Compound; Symmetry; Case; Functional; Remark; Result
baddeleyite-type hafnium(IV) oxide; -; interstitial H paired with interstitial H, μ_tot(q = +1) = 1 μB, μ_tot(q = 0) = 0 μB, q = +1 in a metastable atomic configuration; DFT (r2SCAN); "one charge is never the lowest (negative U); one vibration describes it poorly; the host also self-traps holes; from an extrapolated curve; such barriers missed their lab check, and real ones can be far lower"; classical thermal barrier for hole capture from the 1D configuration-coordinate model, starting charge state 0 0.41 eV
3C-carborundum; F-43m; substitutional Ni impurity at the Si site, net magnetization 2 μB (q = 0), 3 μB (q = -1); DD-r²SCAN; "from an extrapolated curve; such barriers missed their lab check, and real ones can be far lower"; classical thermal barrier for hole capture from the 1D configuration-coordinate model, starting charge state -1 0.66 eV
gallium mononitride (GaN); -; interstitial Mo, net magnetization 2 μB (q = +2), 1 μB (q = +1); DFT (r2SCAN); "the carrier changes its orbital on the way; such barriers missed their lab check, and real ones can be far lower"; "classical barrier to electron trapping by the defect in charge state +2, from configuration-coordinate curves 0.01 eV; Marcus barrier for electron capture in charge state +2 0.01 eV; Marcus-theory energy barrier to hole capture, initial charge +1 0.66 eV"
alpha-quartz silicon(IV) oxide; -; Si self-interstitial, net magnetization 1 μB (q = +3), 0 μB (q = +2); DD-r²SCAN; "one charge is never the lowest (negative U); an unsure charge correction; such barriers missed their lab check, and real ones can be far lower"; "classical thermal barrier for hole capture from the 1D configuration-coordinate model, starting charge state +2 0.17 eV; Marcus-theory energy barrier to hole capture, initial charge +2 0.18 eV"
beta-trisilicon tetranitride; P6_3/m; interstitial H paired with interstitial O, μ_tot(q = -2) = 1 μB, μ_tot(q = -3) = 0 μB, q = -2 in a metastable atomic configuration; DD-r²SCAN; "one charge is never the lowest (negative U); the pair isn't bound at some charges; such barriers missed their lab check, and real ones can be far lower"; "classical barrier to electron trapping by the defect in charge state -2, from configuration-coordinate curves 0.55 eV; Marcus barrier for electron capture in charge state -2 0.61 eV; Marcus-theory energy barrier to hole capture, initial charge -3 0.37 eV"
elemental silicon (Si); -; vacancy, net magnetization 0 μB (q = +2), 1 μB (q = +1); HISS; "may be wrong, to judge by measurements; such barriers missed their lab check, and real ones can be far lower"; "classical thermal barrier for hole capture from the 1D configuration-coordinate model, starting charge state +1 0.01 eV; Marcus-theory energy barrier to hole capture, initial charge +1 0.01 eV"